Computed values

formula & space group & theory & result & expt. \\
\hline
tetragonal HfSn$_3$O$_8$ & P$\bar{4}$2m, no. 111 & DFT (PBEsol) & ρ$_{calc}$ 8.141 g cm⁻³; average nearest-neighbor distance ⟨d$_{NN}$⟩ 2.030 angstrom; cell parameter a 5.041 angstrom; cell parameter along the c axis 5.320 angstrom; mean radius of the first coordination shell around the tin site 2.156 angstrom & - \\
trigonal ordered InAs$_{0.25}$Sb$_{0.75}$ & P3m1, no. 156 & DFT (PBE) & ρ$_{calc}$ 5.371 g cm⁻³; average nearest-neighbor distance ⟨d$_{NN}$⟩ 2.798 angstrom; cell parameter a 4.605 angstrom; cell parameter along the c axis 15.14 angstrom; mean distance between the indium site and the 4 closest atoms 2.828 angstrom & - \\
SnMoSe4 & P-6m2 & PBE+D3(BJ) & ρ$_{calc}$ 6.623 g cm⁻³; average nearest-neighbor distance ⟨d$_{NN}$⟩ 2.643 angstrom; cell parameter a 3.511 angstrom; cell parameter along the c axis 12.46 angstrom; mean distance between the tin site and the 6 closest atoms 2.703 angstrom & - \\
hexagonal tantalum nitride & P6$_3$mc, no. 186 & r2SCAN meta-GGA & ρ$_{calc}$ 12.45 g cm⁻³; average nearest-neighbor distance ⟨d$_{NN}$⟩ 1.966 angstrom; cell parameter a 3.138 angstrom; cell parameter along the c axis 6.097 angstrom; mean distance between the tantalum site and the 4 closest atoms 2.074 angstrom & TaN (hexagonal): density 13.7 g/cm³ (298 K) \\